Computed values

a-InGaZnO$_4$ (low density, 5.24 g/cc), O atom (bonded to 2 In and 2 Zn; 2.90 Å from the defect) at an O vacancy (charge 0; the missing O was bonded to 2 In and 1 Zn; nearest metals In at 1.6 Å, In at 1.7 Å, Zn at 2.2 Å, Ga at 3.2 Å and Zn at 3.3 Å) by DFT (r2SCAN) (remark: not checked against measurements; a learned potential made the glass; with the core hole its sign may differ) => O 1s BE shift (initial state only) vs. mean O BE of the defect-free film -0.18 eV, initial-state ΔBE(O 1s) vs. the same atom without the defect 0.10 eV